Simulation summary

With r2SCAN+rVV10, we obtain for the reaction Cl* + H* → HCl(g) (recombinative desorption) at the two atoms of one dimer (Ge-Cl and Ge-H) on otherwise H-covered Si(001)-2×1, with its top three layers of Ge (slab model with a 2.36 nm² lateral cell) a R(Cl-H) in the transition-state geometry, new bond of 1.42 Å, a d(Ge–H) at the TS (bond cleaved) of 2.08 Å, a d(Ge–Cl) at the TS (bond cleaved) of 2.63 Å and a lower-bound estimate of the transition structure's imaginary frequency of 139 1/cm. Calculations on the reaction SiH2Cl* + H* → SiH2* + HCl(g) (elimination from an adsorbed fragment; the group's Cl leaves with the other site's H) at two bonded surface atoms (Ge-SiH2Cl and Ge-H) on otherwise H-covered Ge(110) (1.36 nm² cell) with r2SCAN+rVV10 yield a R(Cl-H) in the transition-state geometry, new bond of 1.44 Å, a d(Si–Cl) at the TS (bond cleaved) of 2.75 Å, a d(Ge–H) at the TS (bond cleaved) of 1.99 Å and a lower-bound estimate of the transition structure's imaginary frequency of 181 1/cm.